{"formula": "PtY₃Zn₂", "sg": "P3̄m1", "xc": "r2SCAN meta-GGA", "B0 [GPa]": 82}